Calculated properties

Q³ α-cristobalite SiO2(101) surface (4.9 SiOH nm⁻²), band of the O-H stretch of hydrogen-bonded OH bonded to Si (2 modes per cell) at the reacting site before the step Hf-O-H* + GaMe3 → Hf-O-GaMe2* + CH4 (earlier: HfCl4 binds at O-H and loses Cl as HCl, then H2O replaces the grafted group's Cl with OH, releasing HCl (three times)), cell covering 1.6 square nanometres | rev-vdW-DF2 | mean bond length ⟨r⟩ of the stretching bonds 0.995 Å